{"formula": "MeSH adsorbed on bare Ge(100), with buckled dimers (p(2×2))", "case": "coverage 0.78 per nm², intact", "xc": "r2SCAN+rVV10", "shortest bond from adsorbate S to surface Ge [Å]": 2.45, "largest change in S-H bond length on adsorption [Å]": 0.016, "largest change in C-H bond length on adsorption [Å]": 0.001, "largest change in S-C bond length on adsorption [Å]": -0.001}